DFT results

## the reaction Pt(CH3)3(Cp)* → Pt(CH3)2(Cp)* + CH3* on Si-terminated PtSi(011) (axes b < a < c) precovered with 15.8 Si per nm², 1.58 nm² cell
harmonic transition-state theory on RPBE//rev-vdW-DF2 results
remark: the surface itself rearranges; the search may have missed a lower arrangement of the layer; may be too fast, as any rise to the separated fragments isn't counted; the reactant is unbound in this method, so this means little
log10 of the forward rate constant in s⁻¹ (200 °C): 7.0
log10 of the forward rate constant in s⁻¹ (300 °C): 8.0
log10 of the forward rate constant in s⁻¹ (400 °C): 8.8

## WSi$_2$(112) surface reaction Si$_3$H$_8$* → SiH$_3$SiH$_2$SiH$_2$* + H* (tetragonal structure, Si-terminated slab, 9.6 at./nm² of preadsorbed Si), surface cell area 1.24 nm²
harmonic transition-state theory on r2SCAN+rVV10//rev-vdW-DF2 results
remark: the same calculation in rev-vdW-DF2 missed its lab check on clean surfaces' barriers
log10 of the forward rate constant in s⁻¹ (200 °C): 7.8
log10 of the forward rate constant in s⁻¹ (300 °C): 8.5
log10 of the forward rate constant in s⁻¹ (400 °C): 9.0
log10 of the reaction probability per collision from the gas (300 °C): -2.0

## reaction Co(iPr-dad)2* → Co(iPr-dad)* + iPr-dad* on Si-terminated CoSi2(111) precovered with 5.4 Cl per nm², 1.49 nm² cell, iPr-dad: 1,4-diisopropyl-1,4-diazabutadiene
harmonic transition-state theory on r2SCAN+rVV10//rev-vdW-DF2 results
remark: the same calculation in rev-vdW-DF2 missed its lab check on clean surfaces' barriers; DFT didn't follow the whole path; may be too fast, as any rise to the separated fragments isn't counted
log10 of the forward rate constant in s⁻¹ (200 °C): -0.6
log10 of the forward rate constant in s⁻¹ (300 °C): 1.9
log10 of the forward rate constant in s⁻¹ (400 °C): 3.6
log10 of the reaction probability per collision from the gas (300 °C, if the layer doesn't block it): -7.8

## scission of surface-bound Si$_3$H$_8$ into surface-bound SiH$_3$SiH$_2$ and SiH$_3$ on the Si/Ti termination of Ti$_5$Si$_3$(0001)
harmonic transition-state theory on optB88-vdW//rev-vdW-DF2 results
remark: the same calculation in rev-vdW-DF2 missed its lab check on barriers; the program warned about an electronic state; it probably has a faster way to split; no saddle, as the path falls straight to the products
log10 of the forward rate constant in s⁻¹ (200 °C): 11.7
log10 of the forward rate constant in s⁻¹ (300 °C): 11.7
log10 of the forward rate constant in s⁻¹ (400 °C): 11.7
log10 of the backward rate constant in s⁻¹ (300 °C, per site at unit coverages): -4.3
log10 of the reaction probability per collision from the gas (300 °C): 0.0

## CH$_3$* + SiI$_2$* formation from SiI$_2$CH$_3$* on the (210) plane of HfSi with a terminating Si layer (unit cell edges b < c < a)
harmonic transition-state theory on optB88-vdW//rev-vdW-DF2 results
remark: the same calculation in rev-vdW-DF2 missed its lab check on barriers; only an estimate, as no saddle converged
log10 of the forward rate constant in s⁻¹ (200 °C): -6.7
log10 of the forward rate constant in s⁻¹ (300 °C): -3.2
log10 of the forward rate constant in s⁻¹ (400 °C): -0.7
log10 of the backward rate constant in s⁻¹ (300 °C, per site at unit coverages): 3.4

## dissociation of adsorbed HCl into Cl and H on the mixed Al/Rh-terminated (110) surface of RhAl at a precoverage of 6.9 Cl per nm², surface cell area 1.01 nm²
harmonic transition-state theory on optB88-vdW//rev-vdW-DF2 results
remark: the same calculation in rev-vdW-DF2 missed its lab check on clean surfaces' barriers; an adsorbed state may be short-lived
log10 of the forward rate constant in s⁻¹ (200 °C): 10.1
log10 of the forward rate constant in s⁻¹ (300 °C): 10.7
log10 of the forward rate constant in s⁻¹ (400 °C): 11.1

## reaction HfCp(NH)* → Hf(NH)* + (Cp)* on Hf/N-terminated HfN(100)
harmonic transition-state theory on rev-vdW-DF2 results
remark: this method missed its lab check on barriers
log10 of the forward rate constant in s⁻¹ (200 °C): -3.5
log10 of the forward rate constant in s⁻¹ (300 °C): -0.6
log10 of the forward rate constant in s⁻¹ (400 °C): 1.4
log10 of the backward rate constant in s⁻¹ (300 °C, per site at unit coverages): 7.0

## transfer of one oxygen atom from N$_2$O* to the surface, leaving N$_2$*, on Ru(0001) initially covered with 1.9 Cp rings/nm², surface cell area 1.59 nm²
harmonic transition-state theory on RPBE//rev-vdW-DF2 results
log10 of the forward rate constant in s⁻¹ (200 °C): 11.7
log10 of the forward rate constant in s⁻¹ (300 °C): 12.0
log10 of the forward rate constant in s⁻¹ (400 °C): 12.2
log10 of the backward rate constant in s⁻¹ (300 °C, per site at unit coverages): -12.3
log10 of the reaction probability per collision from the gas (300 °C, if the layer doesn't block it): -1.8

## the reaction SiHCl3* → SiHCl2* + Cl* on Ni/Si-terminated NiSi(010) (axes b < a < c)
harmonic transition-state theory on r2SCAN+rVV10//rev-vdW-DF2 results
remark: the same calculation in rev-vdW-DF2 missed its lab check on barriers
log10 of the forward rate constant in s⁻¹ (200 °C): 9.6
log10 of the forward rate constant in s⁻¹ (300 °C): 10.2
log10 of the forward rate constant in s⁻¹ (400 °C): 10.6
log10 of the backward rate constant in s⁻¹ (300 °C, per site at unit coverages): 3.9
log10 of the reaction probability per collision from the gas (300 °C): 0.0

## NH$_3$* + O* → NH$_2$* + OH* step on the (100) surface of Ir
harmonic transition-state theory on rev-vdW-DF2 results
remark: this method missed its lab check on barriers; a lower minimum lies just before the saddle
log10 of the forward rate constant in s⁻¹ (200 °C, per site at unit coverages): 7.0
log10 of the forward rate constant in s⁻¹ (300 °C, per site at unit coverages): 7.8
log10 of the forward rate constant in s⁻¹ (400 °C, per site at unit coverages): 8.4

## Al(CH₃)₂Cl* + RuCl₄* -> Al(CH₃)₂Cl₂* + RuCl₃* on Al/Ru-terminated RuAl (110)
harmonic transition-state theory on RPBE//rev-vdW-DF2 results
remark: close to its periodic image, so may depend on the cell's size; only an estimate, as no saddle converged; further bonds break past the saddle
log10 of the forward rate constant in s⁻¹ (200 °C, per site at unit coverages): -7.3
log10 of the forward rate constant in s⁻¹ (300 °C, per site at unit coverages): -3.8
log10 of the forward rate constant in s⁻¹ (400 °C, per site at unit coverages): -1.3

## reaction ZrF$_4$* → ZrF$_3$* + F* on Al-terminated D023-ZrAl$_3$(110)
harmonic transition-state theory on optB88-vdW//rev-vdW-DF2 results
remark: the same calculation in rev-vdW-DF2 missed its lab check on barriers
log10 of the forward rate constant in s⁻¹ (200 °C): 2.4
log10 of the forward rate constant in s⁻¹ (300 °C): 4.4
log10 of the forward rate constant in s⁻¹ (400 °C): 5.8
log10 of the backward rate constant in s⁻¹ (300 °C, per site at unit coverages): 10.1
log10 of the reaction probability per collision from the gas (300 °C): 0.0

## reaction AlH3(N(CH3)3)* → AlH2(N(CH3)3)* + H* on Al/Co-terminated CoAl(110) precovered with 14.3 Al per nm², surface cell area 0.91 nm²
harmonic transition-state theory on RPBE//rev-vdW-DF2 results
remark: the barrier may be too high, as the path starts above the reactants' lowest state; may be too fast, as any rise to the separated fragments isn't counted
log10 of the forward rate constant in s⁻¹ (200 °C): 8.1
log10 of the forward rate constant in s⁻¹ (300 °C): 9.1
log10 of the forward rate constant in s⁻¹ (400 °C): 9.8
log10 of the reaction probability per collision from the gas (300 °C): -0.7

## dissociation of adsorbed NH$_3$ to adsorbed NH$_2$ and H on Mo(110) with 1.7 preadsorbed acetylacetonate ligands per nm², 1.75 nm² cell, acac: acetylacetonate
harmonic transition-state theory on RPBE//rev-vdW-DF2 results
remark: the search may have missed a lower arrangement of the layer
log10 of the forward rate constant in s⁻¹ (200 °C): 4.5
log10 of the forward rate constant in s⁻¹ (300 °C): 5.9
log10 of the forward rate constant in s⁻¹ (400 °C): 6.9
log10 of the backward rate constant in s⁻¹ (300 °C, per site at unit coverages): -2.8

## the reaction SiH2I2* → SiH2I* + I* on Si-terminated tetragonal MoSi2(112) precovered with 8.1 Cl per nm², 1.24 nm² cell
harmonic transition-state theory on r2SCAN+rVV10//rev-vdW-DF2 results
remark: the same calculation in rev-vdW-DF2 missed its lab check on clean surfaces' barriers; the surface itself rearranges; the layer has a lower arrangement that the search missed; the layer rearranges into a higher form than its reference, and a lower one may exist; may include a further rebuilding of the surface; the barrier may be too low, as DFT didn't follow the whole path
log10 of the forward rate constant in s⁻¹ (200 °C): -13.0
log10 of the forward rate constant in s⁻¹ (300 °C): -8.5
log10 of the forward rate constant in s⁻¹ (400 °C): -5.3

## reaction IrF* → Ir* + F* on Si-terminated IrSi(011) (axes b < a < c) precovered with 5.1 F per nm², surface cell area 1.57 nm²
harmonic transition-state theory on rev-vdW-DF2 results
remark: this method missed its lab check on clean surfaces' barriers; the surface itself rearranges
log10 of the forward rate constant in s⁻¹ (200 °C): 6.8
log10 of the forward rate constant in s⁻¹ (300 °C): 7.7
log10 of the forward rate constant in s⁻¹ (400 °C): 8.4